Computed values

r²SCAN+rVV10 predicts that an Si_Hf + V_O complex at the (010)-plane 180° domain wall in Pca2₁ orthorhombic HfO₂ (tetragonal mode preserved across the wall, polar layers in registry, q = 0, defect pair at (0, 0, 0) and (0.25, -0.25, 0.25) in the nonpolar parent cell, 3-fold coordinated O site, one pair per 53 Å² of wall) (remark: not checked against measurements; the defect partly reverses its neighbours; the wall slides freely from some places) has an Eb to the domain wall (positive if attractive) of 0.868 eV.

DFT (PBEsol) gives the band of the Si-H stretch of SiH bonded to three Si (2 modes per cell) at the reacting site after the step PH3(g) → PH2* + H* (at two bonded surface atoms (bare Ge and bare Ge)) on otherwise H-terminated Si(110) (computational cell 1.3 nm² in area) (remark: not checked against measurements; the product may have lower forms) an absolute IR intensity A per cell (E-field perpendicular to the surface) of 15 km/mol.

RPBE predicts that an interfacial Si dangling bond (C₃ back-bonds) at nitrided SiO₂ on polar 4H-SiC (0.7 Å into the 4H-SiC from interface 1, the Si face, (0001), of 4H-SiC against nitrided SiO2, total charge 0, reaction: Si• + H2S → Si-SH + H) (remark: one path at one site in one model; the bonds that change differ from those named; the end was held apart, and is no minimum; a doubtful saddle; no saddle lies above both ends; not checked against measurements) has an Ea,rev of 0.00 eV.

HISS predicts that GeO₂/Ge(110) interface with a nearby oxygen vacancy (0.3 Å from interface 1 in a-GeO₂, coordinated by 2 Ge) (remark: one site in one model; the carrier is trapped on other atoms nearby; a charge may be bound only by the small cell; the same calculation in HSE06 missed its lab check) has an effective U for charge state -1 of -3.27 eV.